compound; symmetry; system; theory; remark; result
near-interface N dangling bond back-bonded to two Ga and one Al for Si3N4 on polar Al0.25Ga0.75N faces; -; 1.0 Å into the Al0.25Ga0.75N from interface 2, the N face, (000-1), of Al0.25Ga0.75N against Si3N4, total charge +1, reaction: N-H + H on an anion → bare N + H2; r2SCAN; "one path at one site in one model; the bonds that change differ from those named; the end was held apart, and is no minimum; the path dips below its start; a lower spin state wasn't relaxed; not checked against measurements"; energy change of the reaction (products minus reactants) 4.03 eV
Si0.5Ge0.5(100)-(2×1):H with one H per dimer atom; -; Br atom (bonded to Ge of the surface) of reacted Br2 (split into Br (on Ge) and Br (on Si)), surface coverage 0.82 nm⁻²; r2SCAN+rVV10; "one random arrangement of the alloy; other products may be lower"; "Br–Ge(surf) bond length 2.34 Å; height h above the top non-H atom of the adsorbate-free slab 1.8 Å"
cobalt disilicide; -; (221)-oriented surface, fluorite-type, no reconstruction, stepped surface with (111) terraces ending in a full Si-Co-Si layer, edge termination ranked third in stability by PBEsol at the midpoint of the chemical potential range, minimum coordination number 4 (on Co), Si-deficient by 1 atom per period with respect to the crystal and its terraces; PBEsol; not checked against measurements; surface energy (chemical potentials midway between the pure elements' limits) 2.28 J/m^2
ruthenium; P63/mmc; nitrogen interstitial at an ⟨a⟩ edge dislocation with (0001) glide plane, b = 1/3⟨11-20⟩, ξ ∥ ⟨1-100⟩, gliding on (0001), periodic images of the defect 9.3 Å apart along the line; RPBE on PBEsol geometries; the same calculation in r2SCAN missed its lab check in other metals; segregation energy to the dislocation, sign chosen so that positive means attraction 1.83 eV
monoclinic β polymorph of Ga2O3 (C2/m) with Ga-site Lu doping (site fraction 8.33%, dopant density 3.2×10²¹/cm³); -; neutral dopants periodically arranged on sites with 6-fold oxygen coordination, undoped lattice constants from r2SCAN, SOC omitted; TASK on r2SCAN geometries; not checked against measurements; "conduction electron group velocity as a fraction of the undoped band's at the filling level for one electron per dopant atom, corrected for folding by the dopant superlattice 0.99; unfolded conduction-band spectral weight at the Fermi level expected for one electron per dopant 92 %; lutetium admixture in the conduction band at the level reached if each dopant gave one electron 1.6 %; replaced-atom character of the undoped conduction band at the energy corresponding to a filling of one electron per dopant 4.1 %"
a-In–Ga–Zn–O with cation ratio In:Ga:Zn = 1:2:1; -; "Zn atom (bonded to 4 O; 3.97 Å from the defect) at an O vacancy holding one H (charge -1; as H on metal; the missing O was bonded to 1 In, 2 Ga and 1 Zn; nearest metals Ga at 1.6 Å, In at 1.8 Å, Ga at 2.1 Å, Zn at 2.6 Å and Zn at 3.6 Å)"; LAK on r2SCAN geometries; "such values missed their lab check; a learned potential made the glass; metals trap two of the electrons, and in HSE06 such forms are almost never as stable as charge +1"; ⁶⁷Zn C_Q 16.8 MHz
Si-terminated C54-TiSi2(111) with one outermost-layer Si atom replaced by Pd; -; shortest axis a, longest axis c; rev-vdW-DF2; "the clean surface is partly reconstructed; metastable, as the impurity lies lower away from the site"; "h_Pd above the clean-surface top atomic plane 0.15 Å; shift of Pd from its lattice site 0.16 Å; closest palladium–silicon contact distance 2.41 Å; closest palladium–titanium contact distance 2.63 Å; Bader charge on Pd -0.76 e; maximal displacement magnitude among host atoms 0.09 Å"
amorphous In-Ga-Zn oxide (In:Ga:Zn = 1:1:2); -; "H atom (of a hydroxyl; nearest O at 0.978 and 2.27 Å; its O has Ga at 1.90 Å (which has 4 O), Zn at 2.07 Å (5 O)) at interstitial H (charge +1; as a hydroxyl; nearest metals Ga at 2.4 Å, Zn at 2.6 Å, Zn at 2.8 Å, Ga at 2.8 Å and In at 3.0 Å)"; HSE06 on r2SCAN geometries; "such values missed their lab check, which had only other elements; a learned potential made the glass"; "²H quadrupole coupling C_Q (eQV_zz/h) 0.262 MHz; electric-field-gradient (EFG) asymmetry η 0.04"
gas-phase dissociative electron attachment e⁻ + InMe2(OMe) → InMe2⁻ + OCH3; -; -; CCSD(T)//ωB97X-D3(BJ); not checked against measurements; thermochemical threshold at 0 K 2.16 eV
Al(C2H5)F(ads) → AlF(ads) + C2H5(ads) on mixed-terminated (Al/Co) CoAl(110); -; -; optB88-vdW//rev-vdW-DF2; this method puts whole depositions too far uphill; energy change of the surface reaction, each species adsorbed on its own -0.06 eV
dissociation of SiHBrI⁻ into SiHBr and I⁻ in the gas phase; -; -; ωB97M-V//ωB97X-D3(BJ); not checked against measurements; dissociation energy D_0 1.55 eV
molybdenum (110) surface, bare before adsorption, with 7.2 × 10¹⁴ Cl atoms/cm² adsorbed; -; reaction Cl(g) → Cl(surface), A = 0.84 nm² per surface cell; r2SCAN+rVV10; this method missed its lab check; integral reaction energy at this coverage, averaged from zero coverage -4.45 eV
nickel disilicide; Fm-3m; ideal stoichiometry; RPBE + transition-state theory with r2SCAN vibrations; "the same calculation in r2SCAN missed its lab check on diffusion in compounds; which defect holds an off-stoichiometry is unsure; leaves out a mechanism that could be faster"; "Ea of the formula-unit net-transport diffusivity (not tracer) at 300 °C 2.66 eV; log10 of the mass-transport (not tracer) diffusion coefficient of whole formula units in cm²/s at 100 °C -34.3; log10 of the mass-transport (not tracer) diffusion coefficient of whole formula units in cm²/s at 300 °C -21.9; log10 of the mass-transport (not tracer) diffusion coefficient of whole formula units in cm²/s at 400 °C -18.4"
a shorted capacitor of polar (Pca21) Hf0.5Zr0.5O2 (001) between V(110) electrodes; -; 8 cation planes thick, ordered alloy, bcc V strained to fit the film, abrupt single-domain model, polarization counted from cubic fluorite, at the interface that the polarization points toward; r2SCAN+rVV10; "not checked against measurements; the film reconstructed here"; "density of atomic contacts across the interface between film-side O and electrode-side V 18.9 per nm²; smallest interatomic separation between film-side O and electrode-side V 1.93 Å; avg. contact length, film O to electrode V 2.08 Å; density of atomic contacts across the interface between film-side Zr and electrode-side V 17.7 per nm²; smallest interatomic separation between film-side Zr and electrode-side V 2.63 Å; avg. contact length, film Zr to electrode V 3.22 Å"
Si(100)-(2×1), with one H on each dimer atom; -; band of the Si-H stretch of SiH bonded to three Si (one mode per cell) at the reacting site before the step Si-H* + HfCl4 → Si-Cl* + HfHCl3, 1.2 nm² cell; rev-vdW-DF2; -; band position (harmonic approximation) 2081 cm^-1
gaseous Sc(NH2); -; name: amidoscandium; ωB97M-V//ωB97X-D3(BJ); not a one-electron transition, so may not be a spectrum's first strong band; energy change of the cation on relaxation from the neutral geometry -0.01 eV
Al(CH3)2Br/γ-TiAl(110) (Al-terminated); -; -; rev-vdW-DF2; this method missed its lab check; "adsorption energy E_ads (negative = bound) -1.34 eV; formation energy ΔEf with respect to solid aluminum and gaseous HBr, CH4 and H2 -1.19 eV"
C11b Zr2Pd; -; r2SCAN lattice parameters and atomic positions; r2SCAN; -; average Fermi velocity 5.44 ×10⁵ m/s
gas-phase unimolecular decomposition of the ClO3F cation to ClO3 + F⁺; -; -; ωB97M-V//ωB97X-D3(BJ); not checked against measurements; dissociation energy D_0 7.27 eV
nickel monosilicide; Pnma; carbon on the silicon site; RPBE + defect scattering theory; not checked against measurements; orientationally averaged specific residual resistivity (dilute limit) 9.59 μΩ cm per at.%
RhCl(PF3)2(a) + Al(CH3)2(a) → Al(CH3)2Cl(a) + Rh(PF3)2(a) on a Rh(211) surface; -; -; optB88-vdW//rev-vdW-DF2; "this method puts whole depositions too far uphill; a bond is so stretched that an adsorbate may be little more than its pieces"; energy change of the surface reaction, each species adsorbed on its own -0.20 eV
zinc-blende boron nitride; -; carbon on the boron site, charge 0, spin 1/2, about C3v symmetry, nucleus: N with 4 B at 1.55 to 1.57 Å, 2.95 Å from the atom with the most spin, mean of 3 alike; PBEsol on HSE06 geometries; this charge is never the stable one; "isotropic hyperfine parameter A_iso of ¹⁴N 6.01 MHz; axial part b of the ¹⁴N hyperfine interaction (A∥ = a_iso + 2b) 0.14 MHz; e²Qq/h (¹⁴N) 0.08 MHz; site spin magnetisation (Voronoi-cell integration) 0.002 electrons"
the gas-phase dissociative electron attachment e⁻ + Htriaz → triaz⁻ + H; -; parent molecule: 1,3-diisopropyltriazene, triaz: the neutral radical of the 1,3-diisopropyltriazenido ligand; ωB97M-V//ωB97X-D3(BJ); not checked against measurements; thermochemical threshold at 0 K 2.05 eV
ferroelectric orthorhombic hafnium oxide; -; pair made of titanium on the hafnium site and a native oxygen interstitial, lowest-energy structure taken separately for each charge; HSE06; not checked against measurements; "lowest eigenvalue of the elastic dipole tensor in charge state -2, with the Fermi level at the VBM (positive for lattice expansion) -1.9 eV; intermediate principal double-force moment of the defect (elastic dipole, positive = expansive), charge -2, Fermi level at the top of the valence band 7.4 eV; largest principal elastic dipole component, q = -2, Fermi level referenced to and set at the VBM (positive sign for lattice dilation) 17.9 eV"